* gas-phase reaction of RuCl4 with CH3CH2I giving the oxidative-addition product Ru(C2H5)Cl4I: ωB97X-D3(BJ) (remark: a ground state's spin is unsure) Hirshfeld charge on the Ru in the first reactant 0.51 e
* gas-phase reaction of RuCl2(CO)2 with CH4 giving the oxidative-addition product RuH(CH3)Cl2(CO)2: ωB97X-D3(BJ) Hirshfeld charge on the Ru in the first reactant 0.47 e, C-H distance (reacting bond in the second reactant) 1.10 Å, C-H Mayer bond order (reacting bond in the second reactant) 1.00, Hirshfeld charge on the C in the second reactant -0.17 e
* H2S oxidative addition to [Ru(dmbd)(CO)2] forming [RuH(dmbd)(SH)(CO)2] in the gas phase, dmbd: 2,3-dimethylbutadiene: ωB97X-D3(BJ) Hirshfeld charge on the Ru in the first reactant 0.30 e, S-H distance (reacting bond in the second reactant) 1.34 Å, S-H Mayer bond order (reacting bond in the second reactant) 0.99, Hirshfeld charge on the S in the second reactant -0.13 e